{"formula": "Ba2AgHfSe5", "sg": "Cmc21", "xc": "r2SCAN+rVV10", "shortest Ag–Se distance [Å]": 2.50, "shortest Hf–Se distance [Å]": 2.60, "shortest Ba–Se distance [Å]": 3.17}
{"formula": "CaFeO7P2", "sg": "P-1, no. 2", "xc": "r2SCAN+U", "shortest P–O distance [Å]": 1.51, "shortest Fe–O distance [Å]": 2.01, "shortest Ca–O distance [Å]": 2.28}
{"formula": "Ti2Fe3Zn", "sg": "P63/mmc", "xc": "r²SCAN", "first-neighbor distance r(Fe–Fe) [Å]": 2.34, "shortest Fe–Zn distance [Å]": 2.46, "shortest Ti–Fe distance [Å]": 2.82}
{"formula": "CrO4Pd", "sg": "I41md, no. 109", "xc": "r²SCAN", "shortest Cr–O distance [Å]": 1.90, "shortest Pd–O distance [Å]": 1.96}
{"formula": "GeO6OsSr", "sg": "C2, no. 5", "xc": "r²SCAN", "shortest Os–O distance [Å]": 1.85, "shortest Ge–O distance [Å]": 1.86, "shortest Sr–O distance [Å]": 2.50}
{"formula": "KO12P4Tb", "sg": "P21, no. 4", "xc": "r²SCAN", "shortest P–O distance [Å]": 1.48, "shortest Tb–O distance [Å]": 2.29, "shortest K–O distance [Å]": 2.75}
{"formula": "Cr3N2", "sg": "C2/m, no. 12", "xc": "r²SCAN", "shortest Cr–N distance [Å]": 1.97}
{"formula": "NbSSe", "sg": "R3m, no. 160", "xc": "r2SCAN+rVV10", "shortest Nb–S distance [Å]": 2.47, "shortest Nb–Se distance [Å]": 2.61}
{"formula": "InY2Zn5", "sg": "Cmcm, no. 63", "xc": "r²SCAN", "first-neighbor distance r(Zn–Zn) [Å]": 2.49, "shortest Zn–In distance [Å]": 2.61, "shortest Y–Zn distance [Å]": 3.04}
{"formula": "C16H15NO3S2", "sg": "P-1", "xc": "r2SCAN+rVV10", "shortest H–N distance [Å]": 1.03, "shortest C–H distance [Å]": 1.08, "first-neighbor distance r(C–C) [Å]": 1.36, "shortest C–O distance [Å]": 1.36, "shortest O–S distance [Å]": 1.44, "shortest C–S distance [Å]": 1.71}
{"formula": "CeS6Yb3", "sg": "P21/m, no. 11", "xc": "r2SCAN+rVV10", "shortest Yb–S distance [Å]": 2.64, "shortest Ce–S distance [Å]": 2.84}
{"formula": "C6H12MgO14P2", "sg": "P-1, no. 2", "xc": "r2SCAN+rVV10", "shortest H–O distance [Å]": 0.97, "shortest H–C distance [Å]": 1.08, "shortest C–O distance [Å]": 1.23, "first-neighbor distance r(C–C) [Å]": 1.33, "shortest P–O distance [Å]": 1.48, "shortest Mg–O distance [Å]": 2.01}
{"formula": "Cu3Mg2Pd4", "sg": "C2/m, no. 12", "xc": "r²SCAN", "first-neighbor distance r(Cu–Cu) [Å]": 2.49, "shortest Pd–Cu distance [Å]": 2.61, "shortest Mg–Pd distance [Å]": 2.65}
{"formula": "MnO8W2Y", "sg": "P1, no. 1", "xc": "r2SCAN+U", "shortest W–O distance [Å]": 1.75, "shortest Mn–O distance [Å]": 2.04, "shortest Y–O distance [Å]": 2.24}
{"formula": "PdPtAgSb", "sg": "F-43m", "xc": "r²SCAN", "shortest Pd–Ag distance [Å]": 2.82, "shortest Pd–Sb distance [Å]": 2.82, "shortest Pt–Ag distance [Å]": 2.82}
{"formula": "Ga2LaPtRh", "sg": "P4/nmm, no. 129", "xc": "r²SCAN", "shortest Rh–Ga distance [Å]": 2.50, "shortest Pt–Ga distance [Å]": 2.54, "shortest La–Ga distance [Å]": 3.29}
{"formula": "CuNbNi2", "sg": "Pmmn, no. 59", "xc": "r²SCAN", "shortest Ni–Cu distance [Å]": 2.48, "shortest Nb–Ni distance [Å]": 2.54}
{"formula": "Cs2SbTl", "sg": "Imm2, no. 44", "xc": "r2SCAN+rVV10", "shortest Tl–Sb distance [Å]": 2.98, "first-neighbor distance r(Cs–Cs) [Å]": 3.87}
{"formula": "BiInNa2O4", "sg": "P2/m, no. 10", "xc": "r²SCAN", "shortest In–O distance [Å]": 2.21, "shortest Bi–O distance [Å]": 2.38, "shortest Na–O distance [Å]": 2.42}
{"formula": "BaBi2Pt2", "sg": "P21/m, no. 11", "xc": "r2SCAN+rVV10", "shortest Pt–Bi distance [Å]": 2.77, "shortest Ba–Pt distance [Å]": 3.24}
{"formula": "LaFe3Ga2", "sg": "P6/mmm", "xc": "r²SCAN", "first-neighbor distance r(Fe–Fe) [Å]": 2.53, "shortest Fe–Ga distance [Å]": 2.54, "shortest La–Fe distance [Å]": 2.79, "shortest La–Ga distance [Å]": 3.13}
{"formula": "FeGe2Zr2", "sg": "P4/mbm, no. 127", "xc": "r²SCAN", "first-neighbor distance r(Ge–Ge) [Å]": 2.49, "shortest Fe–Ge distance [Å]": 2.59, "shortest Zr–Ge distance [Å]": 2.68}
{"formula": "Cu2LaZr", "sg": "P4/mmm, no. 123", "xc": "r²SCAN", "first-neighbor distance r(Cu–Cu) [Å]": 2.76, "shortest Zr–Cu distance [Å]": 2.76, "shortest La–Cu distance [Å]": 3.24}
{"formula": "FeNi", "sg": "P63/mmc, no. 194", "xc": "r²SCAN", "shortest Fe–Ni distance [Å]": 2.51}